formula & space group & case & functional & ¹³C hyperfine tensor eigenvalue with the smallest absolute value [MHz] & ¹³C hyperfine principal value A$_{2}$ (intermediate in magnitude) [MHz] & principal ¹³C hyperfine coupling constant of largest magnitude [MHz] & core spin-polarisation contribution to the ¹³C Fermi contact term [MHz] \\
\hline
3C-SiC & F$\bar{4}$3m & Cr$_{\mathrm{Si}}$, 3C polytype, charge 0, spin 1, about Td symmetry, nucleus: C with 3 Si at 1.88 Å and 1 Cr at 1.95 Å, 1.95 Å from the atom with the most spin, mean of 4 alike & HSE06 & -21.4 & -21.4 & -25.9 & 4.92 \\